compound & case & method & remark & core-level O 1s binding energy (from the Fermi level, calibrated to one measured line) [eV] \\
\hline
clean Ru(0001) & O atom (in CHO2; bonded to H and C) of reacted HCOOH (split into CHO2 (on Ru) and H (on Ru)), adsorbate coverage of 0.99 per nm² & PBEsol ΔSCF on r²SCAN+rVV10 geometries & other products may be lower & 533.19 \\